Crystal, Symmetry, Theory, Result
Ba₈SrIn₂, "Imm2, orthorhombic", r2SCAN, shortest Ba–In bond length 3.63 Å; shortest Ba–Sr bond length 3.89 Å
Na2ZnRhF7, Imma, r2SCAN, shortest Zn–F bond length 1.95 Å; shortest Rh–F bond length 1.98 Å; shortest Na–F bond length 2.21 Å
MgMn2O4, Imma, r2SCAN+U, shortest Mn–O bond length 1.88 Å; shortest Mg–O bond length 2.04 Å
Sr₃Ga₃Si₂, "Cmcm, orthorhombic", r2SCAN, first-neighbor distance r(Ga–Ga) 2.40 Å; shortest Ga–Si bond length 2.47 Å; shortest Sr–Ga bond length 3.20 Å; shortest Sr–Si bond length 3.22 Å
Sr4BiSe2, Cmcm, r2SCAN+rVV10, shortest Sr–Se bond length 3.03 Å; shortest Sr–Bi bond length 3.36 Å
AgHgUBr₆, "P-31c, trigonal", r2SCAN+rVV10, shortest Ag–Br bond length 2.83 Å; shortest Hg–Br bond length 2.86 Å; shortest U–Br bond length 2.88 Å
Cr₂C, "Pnma, orthorhombic", r2SCAN, shortest Cr–C bond length 1.95 Å
Au5Zn5Al2, R-3m, r2SCAN, shortest Au–Al bond length 2.49 Å; shortest Au–Zn bond length 2.65 Å
Ba₄Zn₃Si, "Pmm2, orthorhombic", r2SCAN, first-neighbor distance r(Zn–Zn) 2.47 Å; shortest Zn–Si bond length 2.48 Å; shortest Ba–Si bond length 3.38 Å; shortest Ba–Zn bond length 3.38 Å
CsHgVBr6, C2, r2SCAN+U+rVV10, shortest V–Br bond length 2.51 Å; shortest Hg–Br bond length 2.75 Å; shortest Cs–Br bond length 3.55 Å
RaC₂O₄·H₂O, "C2/m, monoclinic", r2SCAN, shortest H–O bond length 0.98 Å; shortest C–O bond length 1.25 Å; shortest Ra–O bond length 2.82 Å
C₁₅H₁₇N₃O₅, "P2₁, monoclinic", r2SCAN+rVV10, shortest C–H bond length 1.08 Å; first-neighbor distance r(N–N) 1.13 Å; shortest C–O bond length 1.21 Å; first-neighbor distance r(C–C) 1.39 Å
K3Li2RhF9, P-3m1, r2SCAN, shortest Li–F bond length 1.83 Å; shortest Rh–F bond length 1.92 Å; shortest K–F bond length 2.69 Å
TlAtBr₂, "R-3m, rhombohedral", r2SCAN+rVV10, shortest At–Br bond length 2.79 Å; shortest Tl–Br bond length 3.27 Å
K5Np3O12, P-62m, r2SCAN+U, shortest Np–O bond length 1.86 Å; shortest K–O bond length 2.70 Å
C₄H₁₀Cl₄S₂Te, "P2₁, monoclinic", r2SCAN+rVV10, shortest C–H bond length 1.09 Å; shortest C–S bond length 1.80 Å; shortest Te–Cl bond length 2.46 Å